1. La5AgPb3 (P63/mcm): r2SCAN meta-GGA electronic DOS in a window of about ±0.4 eV centered on the Fermi energy 0.894 states/eV per atom
2. MnPtCu2(100) surface (I4/mmm), 7.4 Å film: r2SCAN meta-GGA electronic DOS in a window of about ±0.2 eV centered on the Fermi energy 0.345 states/eV per atom, spin polarization around the Fermi energy -25.24 %, highest spin magnetic moment among all atomic sites 4.359 Bohr magnetons
3. Cu4Pd2Co8NiPt (I4/mmm): r2SCAN meta-GGA cell volume per atom 12 Å3/atom
4. LaAuZn2In (I-4m2): TASK electronic DOS in a window of about ±0.2 eV centered on the Fermi energy 0.559 states/eV per atom
5. Cu2ZnSiS2Se2 (C2): DFT (PBEsol) heat of formation -0.5 eV/atom
6. Hf2PtGa2(001) surface (C2/m), 8.6 Å film: DFT (PBEsol) vacuum work function 4.0 eV
7. Pt3TeSe5 (R3), 2D sheet, 2 layers: r2SCAN+D3(BJ) average nearest-neighbor distance 2.528 angstrom, thickness between the outermost atoms 8.212 angstrom, average layer-to-layer distance 5.440 angstrom
8. YbRu2Ge2 (I4/mmm), neutral Yb vacancy, 25-atom cell: AM05 electronic DOS in a window of about ±0.4 eV centered on the Fermi energy 0.597 states/eV per atom
9. HfCoGe(100) surface (Pnma), 9.6 Å film: DFT (PBEsol) γ_surf 2.4 J/m²
10. TaGeSb(100) surface (P4/nmm), 5.6 Å film: DFT (PBEsol) electronic DOS in a window of about ±0.2 eV centered on the Fermi energy 0.851 states/eV per atom
11. La2CoMnO6 (P21/c), (010) surface, 5.4 Å film: r2SCAN meta-GGA γ_surf 1.3 J/m²
12. TiPd9Al2 (P4/mmm), platinum-for-palladium substitution (Pt(Pd)) (site 3 of 4), 1 in 36: HISS electronic DOS in a window of about ±0.4 eV centered on the Fermi energy 0.384 states/eV per atom
13. Y4PtAl3 (Pmm2), gallium-for-platinum substitution (Ga(Pt)), 1 in 4: HSE06 hybrid DFT electronic DOS in a window of about ±0.4 eV centered on the Fermi energy 0.607 states/eV per atom
14. Gd2O3 (C2/m): DFT (PBEsol) ρ_calc 8.677 g/cm3, average nearest-neighbor distance 2.298 angstrom, lattice parameter along the a axis 6.415 angstrom, unit-cell edge length b 3.707 angstrom, unit-cell parameter c 5.834 angstrom, cell angle beta (conventional cell) 90.04 degrees [expt.: Gd2O3 (cubic D5_3, Ia-3): density 7.407 g/cm³]
15. In2Ag12AlGa (I4/mmm): TPSS electronic DOS in a window of about ±0.4 eV centered on the Fermi energy 0.303 states/eV per atom
16. Zr2PdAl3 (P63/mmc): r2SCAN meta-GGA heat of formation -0.8 eV/atom
17. Ti2SiAsTe2, neutral tellurium vacancy (V(Te)) in a sheet, 24-atom cell: DFT (PBEsol) electronic DOS in a window of about ±0.4 eV centered on the Fermi energy 0.481 states/eV per atom
18. HfNiP (Pnma), neutral Ni vacancy, 24-atom cell: r2SCAN+rVV10 electronic DOS in a window of about ±0.4 eV centered on the Fermi energy 0.442 states/eV per atom
19. TaRu3Al2 (P4/mmm), zirconium-for-tantalum substitution (Zr(Ta)), 1 in 4: r2SCAN meta-GGA electronic DOS in a window of about ±0.4 eV centered on the Fermi energy 0.423 states/eV per atom
20. β-WB(100) surface, 4.7 Å film: DFT (PBEsol) vacuum work function 4.7 eV
21. MgYAl, (10-10)-oriented film, about 9 Å thick, with Sc for the outermost Y: mBEEF electronic DOS in a window of about ±0.2 eV centered on the Fermi energy 1.024 states/eV per atom
22. CdHg2Se2Te(100) surface (Cmc21), 6.6 Å film: HISS (remark: doubtful: it includes the strain energy of another functional's geometry) γ_surf 0.2 J/m²
23. LaInO3(010) surface (P21/m), 6.1 Å film: DFT (PBEsol) electron affinity (EA) 2.7 eV
24. ZnAl3(010) surface (C2/m), 5.6 Å film: DFT (PBEsol) γ_surf 1.0 J/m²
25. TaMn4Al3(110) surface (P4/mmm), 4.2 Å film: HSE06 hybrid DFT theoretical bandgap energy 0.0 eV
26. Ba2TaS2Se2(100) surface (I4/mmm), 11.9 Å film: v2-sregTM electronic DOS in a window of about ±0.2 eV centered on the Fermi energy 0.449 states/eV per atom
27. HfZrNb2S8 (C2/m), P substituting for S (site 1 of 4), 1 in 16: r2SCAN+rVV10 (remark: doubtful) energy of substitution 1.6 eV
28. BaV2CoO8 (P-3), (10-10) surface, 8.9 Å film: DFT-LDA (remark: doubtful: it includes the strain energy of another functional's geometry) γ_surf 0.8 J/m²
29. EuRu2As2, (101)-oriented film, about 8 Å thick, with P for the outermost As: DFT (PBEsol) magnetic moment 1.4 μB per atom
30. SrMgH4(010) surface (Cmc21), 19.9 Å film: HSE06 hybrid DFT VBM depth below vacuum 5.4 eV
31. Sc2PAs(11-20) surface (R-3m), 3.8 Å film: HSE06 hybrid DFT theoretical Eg^dir 1.800 eV
32. SrAl2Te4(101) surface (P4/nbm), 7.7 Å film: PET-OMat-S (machine-learned potential) γ_surf 0.4 J/m²